With AK13, we obtain for CsRbK4Te2H2 [I4/mmm] (-4.5% uniaxial strain along [110], other dimensions held) a ⟨ε_∞⟩ of 3.091 and a direction-averaged n(0) of 1.758.
Calculations on Ca1 Pt1 Se6 [P-1] with r²SCAN (remark: doubtful) yield a ⟨ε_∞⟩ of 7.829 and a direction-averaged n(0) of 2.798.
Calculations on GaAlB2As4 [Amm2] with GGA-PBEsol (remark: doubtful) yield a ⟨ε_∞⟩ of 12.28 and a direction-averaged n(0) of 3.504.
Calculations on NaY2AgSe4 [P2/m] (at 2 GPa) with GGA-PBEsol yield a ⟨ε_∞⟩ of 8.049 and a direction-averaged n(0) of 2.837.
Calculations on CsRb2KF4 [Imm2] with SG4 yield a ⟨ε_∞⟩ of 2.145 and a direction-averaged n(0) of 1.465.
With r²SCAN, we obtain for K1 Li2 S4 Sb1 [I-42m] a ⟨ε_∞⟩ of 4.118, a direction-averaged n(0) of 2.029 and a birefringence Δn (n_e − n_o) of -0.003.
Calculations on In3Al2P2As3 [R3m] with GGA-PBEsol (remark: doubtful) yield a ⟨ε_∞⟩ of 11.45 and a direction-averaged n(0) of 3.384.
Calculations on Cs3 Mo1 Na1 O8 W1 [P3m1] ((0001)-plane biaxial strain: +1%) with r2SCAN+D3(BJ)-ATM yield a ⟨ε_∞⟩ of 2.692, a direction-averaged n(0) of 1.641 and a birefringence Δn (n_e − n_o) of 0.033.
Calculations on Br1 Ca1 O6 Rh1 [P312] (same cell size and shape as CaRhO6I) with r²SCAN (remark: doubtful) yield a ⟨ε_∞⟩ of 10.43 and a direction-averaged n(0) of 3.230.
Calculations on Cu3TaS3Te [R3m] with r²SCAN yield a ⟨ε_∞⟩ of 6.527 and a direction-averaged n(0) of 2.555.
Calculations on Hf1 O3 Zn1 [R-3] with GGA-PBEsol yield a ⟨ε_∞⟩ of 4.774, a direction-averaged n(0) of 2.185 and a birefringence Δn (n_e − n_o) of -0.132.
With GGA-PBEsol, we obtain for PbHgSSe [P3m1] (remark: doubtful) a ⟨ε_∞⟩ of 13.31 and a direction-averaged n(0) of 3.649.